First-principles data

Task: estimate the r2SCAN+SOC result for Sc3AsTe(100) (P21/m, monoclinic) (6.4 Å thick film).
Answer: E_vac − EF 2.80 eV

Task: estimate the DFT-LDA result for LiBa3Ta2O9 (P-3m1).
Answer: electronic density of states near the Fermi level (within about 0.4 eV) 0.618 states/eV per atom

Q: What does HSE06 hybrid DFT give for yttrium fluoride(0001) (P-3c1, trigonal) (10.4 Å thick film)?
A: The IP is 10.32 eV.

Task: estimate the DFT (PBEsol) result for inverse Heusler Fe2CoGe (remark: without LO-TO splitting).
Answer: highest phonon wavenumber at q = 0 (without LO–TO splitting) 266 cm^-1

Task: estimate the r2SCAN+SOC result for Cu7Si (Fm-3m, cubic).
Answer: electronic density of states near the Fermi level (within about 0.4 eV) 0.265 states/eV per atom

Q: What does optB86b-vdW give for a sheet of GaTeSiAs (P3m1) (4 layers) (remark: doubtful)?
A: The electron affinity χ is 5.10 eV.

Task: estimate the TASK result for the (10-10) surface of Li4SrBi2 (R-3m) (4.1 Å film).
Answer: calculated energy band gap 0.00 eV

Q: What does r2SCAN+SOC give for Ti4O5 (I4/m)?
A: The electronic density of states near the Fermi level (within about 0.4 eV) is 0.493 states/eV per atom.

Q: What does HSE06 hybrid DFT give for Mg5VO6(010) (C2/m, monoclinic) (4.5 Å thick film)?
A: The maximum atom-resolved spin moment is 1.820 Bohr magnetons.

Q: What does PET-MAD-S 1.6 (machine-learned potential) give for Li2Pb2S3 (C2/m, monoclinic)?
A: The ΔEf is -1.04 eV atom⁻¹.

Task: estimate the PET-OMat-S (machine-learned potential) result for AgCuSnTe3 (P21/m).
Answer: ΔEf -0.10 eV atom⁻¹

Task: estimate the HSE06 hybrid DFT result for a neutral Ti vacancy (site 2 of 2) in NbTi3O8 (C2/m) (36-atom cell, from the pure elements) (remark: doubtful: it includes the strain energy of another functional's geometry).
Answer: ΔEf 7.02 eV

Q: What does vdW-DF-C09 give for Sr4MgLa (Amm2)?
A: The electronic density of states near the Fermi level (within about 0.4 eV) is 1.378 states/eV per atom.

Q: What does r2SCAN meta-GGA give for ordered In0.2Al0.8P0.8As0.2 (Imm2, orthorhombic)?
A: The atomic volume is 22.0 A^3/atom.

Q: What does HSE06 hybrid DFT give for Ag4Cu5(001) (P-1, triclinic) (11.6 Å thick film)?
A: The electronic density of states near the Fermi level (within about 0.2 eV) is 0.238 states/eV per atom.

Task: estimate the optB88-vdW result for a neutral Cl monovacancy in ScHCl (R-3m, rhombohedral) (24 atoms per supercell, pure elements as reference) (remark: doubtful: it includes the strain energy of another functional's geometry).
Answer: ΔEf 4.53 eV

Task: estimate the r2SCAN meta-GGA result for a neutral Ge-on-Si antisite in La2Rh4Ge3Si (P-4m2) (40-atom cell).
Answer: electronic density of states near the Fermi level (within about 0.4 eV) 0.569 states/eV per atom

Task: estimate the r2SCAN meta-GGA result for Zr2NiSi3 (Fmmm, orthorhombic).
Answer: a 7.401 angstrom, unit-cell parameter b 7.703 angstrom and unit cell dimension c 13.33 angstrom

Task: estimate the TM result for the (010) surface of InAlPAs (Cm) (10.2 Å film).
Answer: electron affinity χ 4.29 eV

Q: What does r2SCAN meta-GGA give for Ni substituting for Co (next to 9 Co and 3 Rh) in RhCo2Ag (P3m1) (1 in 18) (remark: doubtful: the cells may differ in a second way, such as a distortion that only some of them made, so their differences needn't come from the stated change)?
A: The electronic density of states near the Fermi level (within about 0.4 eV) is 0.742 states/eV per atom.

Task: estimate the r2SCAN meta-GGA result for a neutral Sb antisite on the Cd site in ordered Cs0.5K0.5CdSb (P-3m1, trigonal) (simulation box of 24 atoms) (remark: doubtful: the moment doesn't fit the electron count, so bands are partly filled on this k-mesh).
Answer: calculated E_gap (HOMO-LUMO) 0.000 eV

Q: What does mBEEF give for Bi at the Pt position in A15 Mo3Pt (Pm-3n, cubic) (1-in-8 replacement) (remark: doubtful: it includes the strain energy of another functional's geometry)?
A: The substitution energy is 2.18 eV.

Q: What does AM05 give for Zr at the Ti position (5-fold site) in Ti2Ge (P4/nmm, tetragonal) (1-in-16 replacement) (remark: doubtful: it includes the strain energy of another functional's geometry)?
A: The substitution energy is -0.32 eV.

Q: What does rev-vdW-DF2 give for a 2D sheet of Sn2PtS4Se2 (remark: doubtful)?
A: The IP is 6.18 eV.